Formula & Case & Functional & Remark & Result \\
\hline
Cl transfer from adsorbed Al(acac)Cl to the Al/Co-terminated CoAl(110) surface to leave adsorbed Al(acac) & acac: acetylacetonate & optB88-vdW//rev-vdW-DF2 & the same calculation in rev-vdW-DF2 missed its lab check; the program warned about an electronic state & ETS − EIS, with the adsorbed reactant as initial state 0.42 eV \\
B2(ads) → 2 B(ads) on Ru(10-15) & - & RPBE//rev-vdW-DF2 & - & ETS − EIS, with the adsorbed reactant as initial state 0.34 eV \\
surface decomposition of Mo(NO)* to Mo* + NO* over Mo(111) & - & RPBE//rev-vdW-DF2 & only an estimate, as no saddle converged & ETS − EIS, with the adsorbed reactant as initial state 0.34 eV \\
the reaction CH2NH* → CHNH* + H* on Si-terminated PtSi(011) (axes b < a < c) & - & RPBE//rev-vdW-DF2 & - & ETS − EIS, with the adsorbed reactant as initial state 1.29 eV; apparent activation energy relative to the gas-phase reactant -0.19 eV \\
reaction cyclo[C(CH3)(SiH2)CHCHCHCH]* → (MeCp)* + SiH2* on Sc/Si-terminated ScSi(010) (axes c < a < b) & - & r2SCAN+rVV10//rev-vdW-DF2 & the same calculation in rev-vdW-DF2 missed its lab check; the program warned about an electronic state & ETS − EIS, with the adsorbed reactant as initial state 0.43 eV \\
H-transfer step from adsorbed HCN to the Cu(111) surface, HCN* → CN* + H* & - & RPBE//rev-vdW-DF2 & the reactant is unbound in this method, so this means little & ETS − EIS, with the adsorbed reactant as initial state 1.04 eV \\
the reaction CH3* → CH2* + H* on Rh(211) & - & rev-vdW-DF2 & this method missed its lab check & ETS − EIS, with the adsorbed reactant as initial state 0.40 eV \\
the reaction CCHCHCCCHC* → CHCHCCCHC* + C* on Ir(211) & - & r2SCAN+rVV10//rev-vdW-DF2 & the same calculation in rev-vdW-DF2 missed its lab check & ETS − EIS, with the adsorbed reactant as initial state 1.14 eV \\
the reaction Ni(Cp)* → Ni(cyclo[CCHCHCHCH])* + H* on Ni/Si-terminated NiSi(010) (axes b < a < c) & - & optB88-vdW//rev-vdW-DF2 & the same calculation in rev-vdW-DF2 missed its lab check & ETS − EIS, with the adsorbed reactant as initial state 1.40 eV \\
reaction Al(CH3CH(CH2)CH3)Cl2* → AlCl2* + CH3CH(CH2)CH3* on Al/Sc-terminated Al3Sc(111) & - & RPBE//rev-vdW-DF2 & - & ETS − EIS, with the adsorbed reactant as initial state 0.91 eV; apparent activation energy relative to the gas-phase reactant 0.30 eV \\
Al(C2H5)Cl_ads → Al(C2H5)_ads + Cl_ads on aluminum-terminated theta-phase CuAl2(001) & - & r2SCAN+rVV10//rev-vdW-DF2 & the same calculation in rev-vdW-DF2 missed its lab check & ETS − EIS, with the adsorbed reactant as initial state 0.56 eV \\
SiF3I(ads) → SiF2I(ads) + F(ads) on Si-terminated tetragonal WSi2(112) & - & RPBE//rev-vdW-DF2 & the reactant is unbound in this method, so this means little & ETS − EIS, with the adsorbed reactant as initial state 1.18 eV \\
dissociation of adsorbed MoO2(NH)Br into adsorbed MoO2NBr and H on Mo/N-terminated β-Mo2N(001) & - & RPBE//rev-vdW-DF2 & the program warned about an electronic state & ETS − EIS, with the adsorbed reactant as initial state 1.61 eV \\
reaction SiCl3I* → SiCl2I* + Cl* on Ru/Si-terminated CsCl-type RuSi(110) & - & r2SCAN+rVV10//rev-vdW-DF2 & the same calculation in rev-vdW-DF2 missed its lab check; only an estimate, as no saddle converged & ETS − EIS, with the adsorbed reactant as initial state 0.31 eV; apparent activation energy relative to the gas-phase reactant -0.53 eV \\
scission of surface-bound Ti(HF)(NH)F3 into surface-bound Ti(NH)F3 and HF on the N/Ti termination of TiN(100) & - & rev-vdW-DF2 & this method missed its lab check; freeing the products takes more than this barrier; a reactant or product has no intact minimum & ETS − EIS, with the adsorbed reactant as initial state 0.25 eV \\
*CH3CHCHC(CH3)O → *CH3CCHC(CH3)O + *H on RuAl(100) (Al-terminated) & - & rev-vdW-DF2 & this method missed its lab check & ETS − EIS, with the adsorbed reactant as initial state 1.37 eV; apparent activation energy relative to the gas-phase reactant -1.34 eV \\